Calculated properties

At the MACE-MPA-0 (machine-learned potential) level, 3C-SiC in F-43m shows an energy relative to the R3m structure of -1.40 meV/atom.